{"compound": "Sb-substituted Ge dangling-bond site (two Ge and one O back-bonds) near the HfO₂/Ge(001) interface", "system": "0.3 Å into the Ge from interface 2, the lower (001) face of Ge against HfO2", "method": "HISS", "remark": "one site in one model; not checked against measurements", "passivation reaction energy (negative if exothermic) exchanging atoms with rhombohedral Sb and Ge (Fermi level at mid-gap of Ge) [eV]": -0.61}